Task: estimate the r2SCAN result for Cr3Si-type trimolybdenum silicide.
Answer: theoretical bandgap 0.00 eV
As measured, Mo3Si (Pm-3n) has a band gap of 0 eV (a metal, no gap).

Task: estimate the MACE-MPA-0 (machine-learned potential) result for Ni3Cu2Ga (space group Cmmm) (+3% uniaxial strain along [001]).
Answer: energy relative to the unstrained structure 2.701 meV atom⁻¹ and stress along the uniaxial loading direction (positive for tension) 2.541 GPa

Q: What does HSE06 give for tetragonal SnIn₂S (space group I4̄2d) (under biaxial strain of +4.5% in the (001) plane, other dimensions fixed)?
A: The theoretical bandgap is 0.00 eV.

Task: estimate the PBEsol result for tetragonal Al₂CoRu₂ (space group I4/mmm).
Answer: theoretical bandgap 0.00 eV

Task: estimate the PBEsol+DMFT result for CoNi2Pd (space group P4/mmm) (-1% biaxial strain in the (001) plane).
Answer: maximum PM-phase persistent d-shell moment 1.318 μB, maximum equal-time d-shell moment 1.778 μB and ratio of the quasiparticle effective mass to the band mass 2.794

Q: What does HSE06 give for tetragonal KLiWO₄ (potassium lithium tungstate) (space group I4̄)?
A: The CBM effective mass is 0.73 m_e.

Q: What does PBEsol give for tetragonal AgMgP (space group P4/nmm)?
A: The K_0 is 88 GPa.

Q: What does SCAN+rVV10 give for rhombohedral Zn₃PbTe₄ (space group R3m)?
A: The CBM effective mass is 0.50 m_e.

Q: What does HSE06+D3 give for monoclinic C₂H₃AgClN (space group P2₁/m) (3 GPa)?
A: The cell parameter a is 3.665 Å, the unit cell dimension b is 5.963 Å, the length of lattice vector c is 8.922 Å, the calculated density is 3.166 g/cm3, the mean distance to the closest neighbouring atom is 1.384 Å and the shortest bond length from Ag to its first coordination sphere is 2.036 Å.

Task: estimate the MACE-MPA-0 (machine-learned potential) result for monoclinic Ni₃PdTi₂HfP₄ (space group Pm).
Answer: formation enthalpy -0.92 eV atom⁻¹

Q: What does HSE06 give for triclinic Mn₂Cd₂SSe₃ (space group P1) (uniaxially strained by +2.4% along [001], zero transverse strain)?
A: The reciprocal of the direction-averaged inverse hole effective mass is 0.645 m_e and the largest atomic spin magnetic moment is 4.503 μB.

Q: What does PBEsol give for monoclinic PtRh₆Mg (space group C2/m) (cell parameters taken from MgRh₆Ni) (remark: doubtful: the average over energy may be far from the value at the Fermi level itself, and can even change the other way)?
A: The N(E) within ~0.2 eV of E_F is 1.119 states/eV per atom.

Task: estimate the r2SCAN result for monoclinic In₃Zn₃Ir₄ (space group P2/m).
Answer: N(E) within ~0.2 eV of E_F 0.395 states/eV per atom, arithmetic mean of the Voigt and Reuss shear moduli 45.45 GPa, Young's modulus E in the Hill approximation 124.1 GPa, polycrystalline Poisson's ratio ν (Hill average) 0.366, polycrystalline longitudinal sound velocity 4.169 km s⁻¹ and polycrystalline transverse sound velocity 1.919 km s⁻¹

Q: What does PBEsol give for orthorhombic B₃AlP₃As (space group Pmm2)?
A: The formation enthalpy is -0.21 eV atom⁻¹.

Q: What does HSE12 give for rhombohedral Cr₂Ti₂HfN₅ (space group R3m) (biaxial ε_∥ = +1.6%, (0001) plane)?
A: The magnetization M is 0.54 μB per atom.

Task: estimate the r2SCAN result for LuScSe2 (space group P-3m1).
Answer: N(E) within ~0.4 eV of E_F 0.422 states/eV per atom

Q: What does LDA give for monoclinic Mo₄S₂Te₃Se₃ (space group Pm)?
A: The theoretical bandgap is 0.57 eV.

Q: What does PET-MAD-S 1.6 (machine-learned potential) give for orthorhombic BiSnAg₂Te₄ (space group Imma) (Imma atomic arrangement with 46% mixed pairs)?
A: The cell volume per atom is 29.0 A^3/atom.

Task: estimate the PBEsol result for cubic PtIrBa₂Se₆ (space group Fm3̄m).
Answer: cell volume per atom 24.9 A^3/atom

Q: What does LDA give for rhombohedral SrRaSTe (space group R3m)?
A: The reciprocal of the direction-averaged inverse hole effective mass is 0.446 m_e.

Q: What does r2SCAN give for tetragonal TiCs₃F₆ (space group I4/mmm)?
A: The calculated density is 4.251 g/cm3, the mean distance to the closest neighbouring atom is 2.262 Å, the cell parameter a is 6.568 Å, the length of lattice vector c is 10.15 Å and the ⟨d_NN⟩ (Ti site, 6-fold coordination) is 1.989 Å.

Q: What does rev-vdW-DF2 give for trigonal VMo₃Se₃Te₅ (space group P3m1)?
A: The cell volume per atom is 23.4 A^3/atom.

Task: estimate the PBEsol result for hexagonal Sc₃As₂Se (space group P6₃/mmc).
Answer: cell volume per atom 20.0 A^3/atom

Task: estimate the r2SCAN result for tetragonal NbSrNO₂ (space group P4/mmm).
Answer: K_0 198 GPa

Task: estimate the PET-MAD-S 1.6+D3(BJ) (machine-learned potential) result for trigonal KFr₂I₃ (space group P3̄m1) (P3m1 atomic arrangement with 33% mixed pairs).
Answer: cell volume per atom 54.2 A^3/atom

Q: What does HSE06 give for triclinic BiSn₄As₂ (space group P1)?
A: The theoretical bandgap is 0.00 eV.

Q: What does PBEsol give for tetragonal Cd₅Cu₄Mn (space group P4/mmm) (remark: doubtful)?
A: The near-E_F spin polarization is -23.77 %, the magnetocrystalline anisotropy energy (positive for an easy axis) is 0.017 meV atom⁻¹ and the uniaxial magnetocrystalline anisotropy constant K_u (positive for easy axis) is 0.177 MJ/m³.

Q: What does BEEF-vdW give for orthorhombic Nb₂TiZr₃Ge₄ (space group Amm2) (strained +4.5% in shear between [001] and [010])?
A: The N(E) within ~0.2 eV of E_F is 0.495 states/eV per atom.

Q: What does vdW-DF-C09 give for trigonal Cu₂SrGeSb₂ (space group P3̄m1) (biaxial ε_∥ = -1%, (0001) plane)?
A: The N(E) within ~0.2 eV of E_F is 0.115 states/eV per atom.

Q: What does r2SCAN give for Sc4Ni6SiGe (space group P-3m1) (-0.8% uniaxial strain along [11-20])?
A: The cell parameter a is 4.979 Å, the length of lattice vector c is 7.760 Å, the calculated density is 6.337 g/cm3, the mean distance to the closest neighbouring atom is 2.527 Å, the shortest bond length from Ge to its first coordination sphere is 2.456 Å and the longest Ge–X distance (X = first-shell neighbor) is 2.460 Å.

Q: What does r2SCAN give for tetragonal Y₂BaN₂ (space group I4/mmm)?
A: The calculated density is 5.035 g/cm3, the mean distance to the closest neighbouring atom is 2.570 Å, the cell parameter a is 4.438 Å, the length of lattice vector c is 11.49 Å and the ⟨d_NN⟩ (N site, 4-fold coordination) is 2.323 Å.

Task: estimate the PET-MAD-S 1.6+D3(BJ) (machine-learned potential) result for monoclinic H₃CdSCl₃ (space group Pm).
Answer: arithmetic mean of the Voigt and Reuss shear moduli 16.08 GPa, Young's modulus E in the Hill approximation 41.96 GPa and polycrystalline Poisson's ratio ν (Hill average) 0.305